Crystal & Space group & Case & Functional & Result \\
\hline
tetragonal AsGdO₄ & I4₁/amd & shear strain of +1.12% between the [110] and [001] directions & PBE0 & lowest q = 0 optical phonon frequency ν_opt (minus sign if imaginary) 99.49 cm-1 \\
monoclinic Br₃Te & Cm & - & r²SCAN+D3(BJ) & atomic volume 34 Å3/atom \\
tetragonal SbTiZr₂ & P4/mmm & - & hybrid DFT (HSE06) & calculated band gap 0.0 eV \\
triclinic AlAs₂Ga₄N₃ & P1 & - & hybrid DFT (HSE06) & conduction-band effective mass 0.13 m_e \\
cubic Cu₄MgNb & F4̄3m & - & r²SCAN+SOC & atomic volume 14 Å3/atom \\
monoclinic C₂NbZr₂ & C2/c & constrained to the Ta₂NbC₂ lattice & TM & DOS near EF (about ±0.2 eV) 0.481 states/eV per atom \\
YGaAl2N4 & Pmm2 & +3.6% uniaxial strain along [010], other dimensions held & hybrid DFT (HSE06) & calculated band gap 3.2 eV \\
trigonal Hf₃P₄Ta & P3m1 & - & r²SCAN+rVV10 & DOS near EF (about ±0.2 eV) 0.313 states/eV per atom \\